| formula | space group | system | method | result |
|---|---|---|---|---|
| Pd₉Cr₂Sb | P4/mmm | - | HLE17 | density of states within about 0.4 eV of the Fermi level 0.887 states/eV per atom; spin polarisation near the Fermi level 41.13 %; largest spin moment on one atom 4.081 μB |
| GaAgS₂(100) slab | Pmn2₁ | 5.8 Å film | r2SCAN | ionization energy 6.07 eV |
| Bi-I | - | cadmium substitutional, 1 in 32 | PET-OMat-S (machine-learned potential) | substitution energy 0.87 eV |
| Bi₂Hg(0001) slab | P3̄m1 | 10.7 Å film | r2SCAN+D4 | work function 4.34 eV |
| InZn₂AgSr | C2 | palladium dopant on a silver site, 1 in 5 | r2SCAN | density of states within about 0.4 eV of the Fermi level 0.482 states/eV per atom |
| ordered Sn₀.₃Ge₀.₃Si₀.₄ | Imm2 | - | r2SCAN | mean distance from Sn to its 4 nearest neighbours 2.595 Å |
| HfTe₃ | P2₁/m | sulfur dopant on a tellurium site (site 1 of 3), 1 in 24 | rVV10 | density of states within about 0.4 eV of the Fermi level 0.334 states/eV per atom |
| SrCa2Pt9 | C2/m | Mg substituting for Ca, 1 in 6 | r2SCAN+SOC | density of states within about 0.4 eV of the Fermi level 0.566 states/eV per atom |